Computed values

When Cu2Sc3Y in Pmc21, orthorhombic is calculated with r²SCAN, the magnetisation is 0.15 T and the spin polarisation at Fermi level is 39 %. We ran r2SCAN+U on PuCe3O4Cl4 in P4mm, tetragonal and found that its magnetisation is 0.41 T. When Cu2TiV3P6O24 in P1, triclinic is calculated with r2SCAN+U, the magnetisation is 0.081 T and the spin polarisation at Fermi level is 100 %. We ran r2SCAN+rVV10 on Ca2EuI6 in C2/m and found that its magnetisation is 0.22 T. When GaRuCoY2 in Imm2, orthorhombic is calculated with r²SCAN, the magnetisation is 0.18 T and the spin polarisation at Fermi level is -5 %. When Ag3Ba4Te in Pm, monoclinic is calculated with r²SCAN, the magnetisation is 0.017 T and the spin polarisation at Fermi level is -2 %. When Ru4MnHf5 in P4/mmm, tetragonal is calculated with r²SCAN, the magnetisation is 0.008 T and the spin polarisation at Fermi level is -32 %. We ran r2SCAN+rVV10 on Np2BaS4 in Cmcm, orthorhombic and found that its magnetisation is 0.49 T and its spin polarisation at Fermi level is 100 %. We ran r²SCAN on Ni7V in P-6m2, hexagonal and found that its magnetisation is 0.20 T and its spin polarisation at Fermi level is -69 %. We ran r²SCAN on Tl2MgNp3O12 in C2/m and found that its magnetisation is 0.037 T. When Ir5CoV6 in C2/m, monoclinic is calculated with r²SCAN, the magnetisation is 0.15 T and the spin polarisation at Fermi level is 15 %. When CrP4O12 in C2/c, monoclinic is calculated with r2SCAN+U, the magnetisation is 0.11 T.